DFT results

With HSE06, we obtain for a 2D sheet of WSSe a calculated smallest direct gap of 2.326 eV.